Computed values

Task: estimate the LAK on r2SCAN geometries result for an O atom (bonded to 2 In, 1 Ga and 1 Zn; 3.13 Å from the defect) at an O vacancy holding one H (charge +1; as H on metal; the missing O was bonded to 2 In and 1 Zn; nearest metals In at 2.0 Å, In at 2.2 Å, Zn at 2.6 Å, Ga at 3.4 Å and Ga at 3.6 Å) in amorphous InGaZnO4 (remark: such values missed their lab check; a learned potential made the glass; includes a lasting rearrangement of the glass; the sign means little, as η is near 1).
Answer: C_Q(¹⁷O) 2.96 MHz